Re3Ni (P63/mmc)
functional: GGA-PBEsol
room-temperature resistivity: 9 μΩ-cm